Computed values

Crystal; Space group; Case; Method; Remark; Eem^vert (h⁺ capture, initial q = 0) [eV]
monoclinic HfO2; P21/c; point defect Cu(i), net magnetization 0 μB (q = +1), 1 μB (q = 0); DFT-r2SCAN; "one charge is never the lowest (negative U); the host also self-traps holes; such energies were too low in their lab check"; 2.98